HSE06 (relaxed in HSE06) predicts that N on O's site in amorphous In-Ga-Zn oxide (In:Ga:Zn = 3:2:1) (at an O site originally bonded to Ga at 1.91 Å, In at 2.17 Å, In at 2.21 Å, Zn at 2.24 Å) (remark: a learned potential made the glass; not checked against measurements, and a related check on crystals missed; one site in one model) has an effective correlation energy U of 0.12 eV. r2SCAN+rVV10//rev-vdW-DF2 gives breakdown of CH2NH already adsorbed on tungsten (110) into CH2* and NH* (remark: the same calculation in rev-vdW-DF2 missed its lab check) an activation barrier from the adsorbed reactant of 0.70 eV and an energy of the transition state relative to the gas-phase reactant of -2.48 eV. GGA-PBEsol predicts that Mn solute atom at the [1-10]-axis Σ11 symmetric tilt CSL boundary on the (113) plane of fcc Cu (one solute atom per 0.85 nm²) (remark: the same calculation in r2SCAN missed its lab check) has a segregation energy from a substitutional site in bulk Cu (negative if bound) (most stable site) of -0.07 eV. r2SCAN+rVV10 predicts that one Cs atom on free-standing monolayer 1H-MoS2 with one Mo vacancy (at the transition state for passing through) has a distance from the sheet's mid-plane of 0.00 Å, a Bader charge of Cs of 0.64 e, a Hirshfeld moment of Cs of 0.04 μB, a net spin moment of 1 μB, a shortest Cs-S distance of 2.92 Å and a shortest Cs-Mo distance of 3.26 Å.